amorphous-phase InGaZnO$_4$, Ga atom (bonded to 4 O; 3.89 Å from the defect) at an O vacancy holding one H (charge -1; as H on metal; the missing O was bonded to 2 Ga and 1 Zn; nearest metals In at 2.0 Å, In at 2.1 Å, In at 2.4 Å, Ga at 2.8 Å and Ga at 3.5 Å); DFT (r2SCAN) (remark: such values missed their lab check; a learned potential made the glass; it may ionize in a larger cell; metals trap two of the electrons, and in HSE06 such forms are almost never as stable as charge +1); quadrupole coupling C_Q of ⁷¹Ga: -25.9 MHz; field-gradient asymmetry η: 0.11
Pt(001)/P4mm-PbTiO$_3$(001)/Pt(001) junction in short circuit, 16 cation planes thick, ending in TiO2 below and PbO above, fcc Pt strained to fit the film, abrupt single-domain model; TASK on r2SCAN+rVV10 geometries (remark: not checked against measurements; a band edge is near the Fermi level in r2SCAN+rVV10, so carriers may spill into the film); difference between the polarities in the two interfaces' mean electron barrier (polarized up minus down): 0.35 eV
V_O near the orthorhombic HfO$_2$(100)/amorphous SiO$_2$ interface, 0.7 Å into the orthorhombic HfO2 from interface 1, total charge +1, reaction: H in the O vacancy → the vacancy + H on a nearby anion; HSE06 + transition-state theory with a kT/h prefactor (remark: one path at one site in one model; not checked against measurements); log10 of the zero-point-corrected forward rate per second (at 125 °C): -26.7; log10 of the zero-point-corrected forward rate per second (at 400 °C): -10.3; log10 of the zero-point-corrected reverse rate per second (at 125 °C): 9.1; log10 of the zero-point-corrected reverse rate per second (at 400 °C): 10.9
the gas-phase insertion MoCl5 + SiCl2 → Mo(SiCl3)Cl4; PW6B95-D3(BJ)//ωB97X-D3(BJ) (remark: the same calculation in ωB97M-V missed its lab check on transition metals' reaction enthalpies); reaction enthalpy at 298 K: -189.1 kJ/mol
normal Ge-Ge bond near the interface between nitrided GeO$_2$ and Ge(001), 1.1 Å into the Ge from interface 2, total charge 0, reaction: Ge-Ge + H2 → Ge-H + H-Ge; HISS + transition-state theory with a kT/h prefactor (remark: one path at one site in one model; not checked against measurements); log10 of the zero-point-corrected forward rate per second (at 125 °C): -23.3; log10 of the zero-point-corrected forward rate per second (at 400 °C): -8.3; log10 of the zero-point-corrected reverse rate per second (at 125 °C): -13.7; log10 of the zero-point-corrected reverse rate per second (at 400 °C): -2.6
non-crystalline In-Zn oxide of metal composition In:Zn = 2:1, In atom (neighbours O at 2.07, 2.11, 2.13, 2.21, 2.24 and 2.35 Å; nearest metal Zn at 3.06 Å; 2.6 Å from the defect) at interstitial H (charge +1; as a hydroxyl; nearest metals Zn at 2.3 Å, In at 2.6 Å, In at 2.6 Å, Zn at 2.6 Å and In at 2.9 Å); HSE06 ΔSCF on r2SCAN geometries (remark: not checked against measurements; a learned potential made the glass; without the cell's charged background, about 0.2 eV higher per unit of positive charge); core-level In 3d binding-energy shift (relative to its element's mean in the defect-free film): -0.24 eV
N incorporated interstitially at a (110) twin boundary (TB) in MnP-type NiSi, 1.47 at/nm² of solute; r2SCAN + Landauer transport (remark: this method missed its lab check on pure metals' clean boundaries); specific resistance added to the clean boundary's: 0.23 fΩ m²; specific resistance: 1.40 fΩ m²; mean electron reflection probability: 45.8 %; Landauer conductance per area: 0.3280 ×10¹⁵ S/m²
free-standing (100) slab of antipolar orthorhombic (Pbca) ZrO$_2$ with 6 cation layers, indexed with a = 10.1 Å, b = 5.3 Å, c = 5.1 Å, (1×2) surface cell, unpassivated; r2SCAN+rVV10 (remark: not checked against measurements); surface stress along the cell's 5.08 Å edge (positive if tensile): -2.37 N/m; surface stress perpendicular to the cell's 5.08 Å edge (positive if tensile): 0.65 N/m; magnitude of the shear surface stress along the cell's 5.08 Å edge: 0.00 N/m
hydroxyl-covered monoclinic HfO$_2$(-111) with OH densities of 2.3 nm⁻² (terminal) and 2.3 nm⁻² (bridging), surface Hf atom (bonded to 6 O, and to N of the adsorbate; 1.7 Å below the adsorbate-free surface's top heavy atom) beside the adsorbed product of the step O-Hf(NEtMe)3* + H2O → O-Hf(NEtMe)2(OH)* + HNEtMe (earlier: Hf(NEtMe)4 binds at O-H and loses NEtMe as HNEtMe), adsorption density 0.76 nm⁻²; r2SCAN ΔSCF on r2SCAN+rVV10 geometries (remark: its lab check passed, but had no case like this; its calibration, in a metal, may not carry over; the product may have lower forms; less sure for a transition metal in a compound); core-level Hf 4f7/2 binding energy (from the vacuum level of the adsorbate-free surface, calibrated to one measured line): 21.40 eV
Si–O bond cleavage in SiH$_2$(OH)–OSiH$_3$ (HSQ cluster model) by H2O in aqueous solution, associative route in pure H₂O, 3 explicit waters in addition to the reactants; ωB97M-V/C-PCM//B3LYP-D4 (remark: this method missed its lab check; the change with temperature is unreliable); log10 of the Eyring rate per bond in s⁻¹ (80 °C, in pure water): -2.1; log10 of the Eyring rate per bond in s⁻¹ (160 °C, in pure water): -1.1
AlN(10-10), with one NH2 on each top Al and one H on each top N, after adsorbing 8.6 HF per nm², removal of one surface atom as NH3(g), lateral cell area of 0.93 nm²; HSE06//r2SCAN+rVV10 (remark: not checked against measurements; a rebuilt layer, which a real surface needn't reach; an upper bound); removal energy (at the easiest site found, with any ligands taken from the surface): 0.85 eV
amorphous In-Ga-Zn oxide (In:Ga:Zn = 4:2:3), Zn atom (neighbours O at 1.91, 1.92, 2.02 and 2.02 Å; nearest metal In at 2.88 Å), defect-free, quenched sample 1; r2SCAN ΔSCF (remark: not checked against measurements; a learned potential made the glass); core-level Zn 2p binding-energy shift (relative to its element's mean in the defect-free film): 0.16 eV